Crystal & Symmetry & System & Method & Mean distance from Cd to its 8 nearest neighbours [Å] \\
\hline
Sn$_2$HgCdSe$_2$ & Pccm & 1/1 superlattice & DFT (r2SCAN) & 3.231 \\
CdZnY$_6$N$_2$ & Pmma & 2/2 superlattice & DFT (r2SCAN) & 3.172 \\